Computed values

OH-terminated α-cristobalite SiO2(101) bearing 4.9 single Si–OH groups per square nanometer, intact adsorbed MeOH, coverage 0.61 per nm² by r²SCAN on r²SCAN+rVV10 geometries → shift of the vacuum level by the adsorbate (relative to the adsorbate-free surface) -0.38 eV